DFT results

[PET-OMat-S (machine-learned potential)] Sr2Ni4Mg3Zn3 (Cmmm): G_Hill = 30.86 GPa, Hill-averaged Young's modulus = 79.21 GPa, frequency of the highest optical mode at Γ in the computed cell = 353.8 cm-1, Poisson's ratio (Voigt–Reuss–Hill average) = 0.283, isotropic aggregate VP = 4.495 km s⁻¹, polycrystalline shear wave velocity = 2.471 km s⁻¹